DFT results

With DFT-PBEsol, we obtain for TaWMo₄P₆ (space group Pmm2, No. 25) (+0.8% isotropic strain within the (010) plane) a N(E) within ~0.4 eV of EF of 0.415 states/eV per atom, a strain energy per atom of 2.112 meV atom⁻¹ and an average of the two in-plane principal stresses (tension taken as positive) of 2.952 GPa.